With DFT (r2SCAN), we obtain for Cl at the coincidence interface of Ru(0001) with bcc Ta(110) (most stable site, solute coverage 1 per 0.76 nm², surface-cell ratio 6:5, rotation angle 19.5°, Ta strain 0.2% and -1.8%) (remark: an idealized interface, with no sites tried inside the Ta) a nearest Ru neighbor distance of the Cl solute of 2.31 angstrom, a nearest Ta neighbor distance of the Cl solute of 2.40 angstrom, a QTAIM charge of the Cl solute of -0.69 e and an atomic volume of the Cl solute (Voronoi) of 14.9 Å^3.